When the band of the O-H stretch of OH bonded to Hf (one mode per cell) at the reacting site after the step Hf-O-H* + TiCl4 → Hf-O-TiCl3* + HCl (earlier: HfCl4 binds at O-H and loses Cl as HCl, then H2O replaces the grafted group's Cl with OH, releasing HCl (three times)) on low-cristobalite SiO2(101) (single-silanol coverage: 4.9 nm⁻²) (cell area 1.6 nm²) is calculated with r²SCAN+rVV10 (remark: not checked against measurements; the product may have lower forms), the infrared intensity I⊥ (per cell, field perpendicular to the surface plane) is 31 km/mol.